First-principles data

When InAl3P3As in Pm, monoclinic is calculated with HSE06, the calculated band gap is 2.4 eV.
We ran PBEsol on Cu3Au-type PtNi3 and found that its magnetization M is 0.6 μB per atom. As measured, it has a saturation moment per atom of 0.38 μB (Cu3Au type (L1_2), ordered, annealed, ordered; extrapolated to 0 K).
When neutral lead on the palladium site in TiPdPb in F-43m, cubic (24-atom cell) is calculated with LAK (remark: doubtful: the moment doesn't fit the electron count, so bands are partly filled on this k-mesh), the total magnetic moment per cell is 0.690 μ_B and the maximum local spin moment is 0.147 μ_B.
We ran PBEsol on NiAgZn4 in C2/m and found that its volume per atom is 13 Å^3/atom.
When TaW5Pt2 in P-4m2, tetragonal is calculated with r²SCAN, the calculated band gap is 0.0 eV.
When the Sr5SnSe6 (010) surface in C2/m, monoclinic (6.5 Å film) is calculated with PBEsol, the surface energy is 0.8 J m⁻².
We ran DSH on substitutional niobium on the silicon site in orthorhombic beryllium silicon nitride (1 in 8) (remark: doubtful) and found that its calculated largest spacing between adjacent energy levels near the Fermi level is 2.858 eV.
When a neutral nitrogen vacancy defect (site 5 of 8) in Ga2AlB5N8 in Pm, monoclinic (32-atom cell) is calculated with r2SCAN+D3(BJ)-ATM (remark: doubtful), the calculated largest spacing between adjacent energy levels near the Fermi level is 1.413 eV.
We ran MS-PBEl on Nb6GaGe in Pm-3 and found that its density of states within about 0.4 eV of the Fermi energy is 1.133 states/eV per atom and its enthalpy of mixing ΔH_mix from the Pm-3n end members Nb3Ge and Nb3Ga is -0.672 meV/atom.
We ran PET-OMAD-S (machine-learned potential) on LaPtPdIn in P6_3mc, hexagonal and found that its ΔE_f is -0.8 eV per atom.
We ran PBEsol on substitutional iodine on the tellurium site (site 1 of 3) in Zr5Te6 in P-3m1, trigonal (1 in 18) and found that its density of states within about 0.4 eV of the Fermi energy is 0.614 states/eV per atom.
When AgAu3C4N4S4 in P1, triclinic is calculated with r²SCAN (remark: doubtful), the ΔE_f is 0.2 eV per atom.